[r²SCAN on HSE06 geometries] hexagonal La2O3 (space group P-3m1), Cr on La's site, charge 0, spin 3/2, about Cs symmetry, nucleus: La with 7 O at 2.34 to 2.74 Å, 3.38 Å from the atom with the most spin, mean of 3 alike (remark: hardly checked against measurements for such a metal; the isotropic part lacks core polarization): A_iso(¹³⁹La) = 10.6 MHz, anisotropic ¹³⁹La hyperfine coupling constant b (A∥ = a + 2b) = 0.59 MHz